DFT results

Formula  Space group  System  Method  Computed widest gap near the Fermi level [eV]  Computed gap between filled and empty levels [eV]  Net spin moment of the cell [μB]  Largest spin moment on one atom [μB]
HfZr₃O₈  Amm2  neutral vacancy on the Zr sublattice (site 2 of 2), 24-atom cell  HSE06@PBE  3.256  1.516  4  0.419